DFT results

formula, symmetry, case, functional, remark, result
monoclinic hafnium oxide, -, "interstitial nickel (Ni_i), charge +2, no free-carrier scattering, 1e20 defects/cm³, averaged over directions", PBEsol (partly with r²SCAN force constants) + T-matrix and Boltzmann transport, the same calculation in r2SCAN missed its lab check on dopants that give free carriers; the defect's scattering is probably a little low; the host's anharmonic force constants fit less well than usual, lattice thermal conductivity κ_L at 300 K for a boundary mean free path of 20 nm 4.73 W/m-K; lattice thermal conductivity κ_L at 300 K for a boundary mean free path of 100 nm 7.26 W/m-K; lattice thermal conductivity κ_L at 300 K for a boundary mean free path of 1000 nm 10.1 W/m-K
Ga(NMe2)3 adsorbed on α-cristobalite SiO2(101) with 4.9 single silanols per nm², -, "coverage 0.61 per nm², intact", rev-vdW-DF2//r²SCAN+rVV10, "the same calculation in r2SCAN+rVV10 missed its lab check; counts from the monomer, though the vapour can be largely dimers; at best metastable, as a reacted form is lower in r2SCAN+rVV10", adsorption energy (negative if bound) -1.26 eV
"SF6/H/Si0.5Ge0.5(100)-(2×1) with 1 ML H, i.e. one H per surface dimer atom", -, "coverage 0.82 per nm², intact", rev-vdW-DF2//r²SCAN+rVV10, "not checked against measurements; one random arrangement of the alloy; at best metastable, as a reacted form is lower in r2SCAN+rVV10", adsorption energy (negative if bound) -0.20 eV
aqueous-phase attack of the H2F3⁻ ion that cleaves the Si–N bond of Si(NH2)3-NH2 (a cluster representing silicon nitride), -, "3 further explicit waters, etchant at 1 mol/L, associative path", r²SCAN-D4/SMD//B3LYP-D4, this method missed its lab check; ωB97M-V's Si-N barriers are far below those from measured etch rates, Gibbs free energy barrier at 25 °C (largest rise from the reactants or any preceding minimum) 23.9 kJ mol⁻¹; common logarithm of the transition-state theory (TST) rate per bond per second in 1 molar etchant at 25 °C 8.6
4H-SiC, P63mc, "interstitial Si, net spin 0 μB at charge +4 and 1 μB at charge +3, in a metastable form at charge +4", DD-r²SCAN, one charge is never the lowest (negative U); an unsure charge correction; such values missed their lab check, "Franck–Condon energy E_FC in final charge state +4, from the ground-state geometry of initial charge state +3 0.35 eV; S (q = +4, from the q = +3 geometry) 6.7; accepting-mode phonon energy ħΩ for charge state +4, along the +4/+3 configuration coordinate 44 meV; Franck–Condon energy E_FC in final charge state +3, from the ground-state geometry of initial charge state +4 0.39 eV; S (q = +3, from the q = +4 geometry) 7.0; accepting-mode phonon energy ħΩ for charge state +3, along the +4/+3 configuration coordinate 49 meV"
rutile SnO2, P42/mnm, "Nb on Sn's site next to a vacancy of Sn, charge -3, atom: O with 2 Sn at 1.92 to 1.95 Å, 2.2 Å from the defect", HSE06 ΔSCF on r²SCAN geometries, such values missed their lab check, O 1s core-level shift relative to the perfect crystal -2.63 eV
gaseous SiH3OO, -, name: silylperoxyl radical, ωB97M-V//ωB97X-D3(BJ), the ion is at best metastable, adiabatic IP 9.43 eV
clean (0001) facet of Ru, -, "reaction RuO4 → RuO4* (between the inhibitors) at a full inhibitor layer of CF3COOH (bound by CF3COOH → C2O2F3* + ½ H2; 6.3 per nm²), 1.57 nm² cell, gas at 10 Pa", transition-state theory on rev-vdW-DF2//r²SCAN+rVV10, "not checked against measurements; from a constrained structure, not a true saddle; the inhibitors move aside, over an unknown barrier; the top may be a constrained point on the way into the layer; with estimated vibrations", "log10 of the net rate per site in s⁻¹ at 150 °C, for this reaction in the absence of competing ones -35.9; log10 of the net rate per site in s⁻¹ at 250 °C, for this reaction in the absence of competing ones -28.9; log10 of the net rate per site in s⁻¹ at 350 °C, for this reaction in the absence of competing ones -24.2"
aqueous cleavage of the Hf-O bond of Hf(OH)3-OTi(OH)3 (a cluster model of doped or mixed HfO2) by HF, -, "3 further explicit waters, etchant at 1 mol/L, a path on which the metal first binds the new group", ωB97M-V/SMD//B3LYP-D4, "this method missed its lab check; the metal has fewer neighbors than in many solids, so may react far more easily than its film; the metal may hold too few waters; ωB97M-V's barriers on metals are below measured ones; forms with a further bridge, which can be much lower, were left out", gas-phase electronic component of the free-energy barrier at 25 °C 49.8 kJ mol⁻¹; continuum solvation contribution to ΔG‡ at 25 °C 22.4 kJ mol⁻¹; ZPE contribution to ΔG‡ at 25 °C -3.9 kJ mol⁻¹; thermal enthalpy contribution to the Gibbs free energy of activation at 25 °C -2.9 kJ mol⁻¹; entropy term (-TΔS) of the free energy barrier at 25 °C 4.6 kJ mol⁻¹
"V_O + 2 H near the amorphous SiO2/amorphous InGaZnO4 interface, model 2", -, 1.8 Å into the amorphous SiO2 from interface 2, DFT-HSE06, one site in one model, "net spin polarization N↑ − N↓ in charge state +1 1 Bohr magnetons; peak single-atom spin from Hirshfeld population analysis, on H, in the +1 charge state 0.22 Bohr magnetons"
gaseous Sr(allyl)2, -, name: bis(allyl)strontium, ωB97M-V//ωB97X-D3(BJ), -, energy change on structural relaxation of the cation after vertical ionization -0.62 eV
Hf0.5Zr0.5O2 in the tetragonal P42/nmc phase, -, "clamped to the polar phase's (101) plane at -3% biaxial strain, in its own lowest orientation, one quasi-random Hf16Zr16O64 cell", r²SCAN+rVV10, -, mean Bader net atomic charge on hafnium 2.73 e; mean Bader net atomic charge on zirconium 2.69 e; mean Bader net atomic charge on oxygen -1.36 e